optB88-vdW predicts that an ultrathin sheet of ZrS2 (two layers, turned 180°, S over S) has a valence band maximum below the vacuum level of 6.84 eV. PBE+D3(BJ) gives MoWS2Se2 in P-6m2 (1 + 1 superlattice) a bulk modulus of 61 GPa. DFT (PBEsol) predicts that Co6NiPd in Pmn21, #31 (2 + 2 superlattice) has a computed energy band gap of 0.00 eV. r2SCAN+rVV10 predicts that MoTeSe in R3m has a me* of 0.53 m0.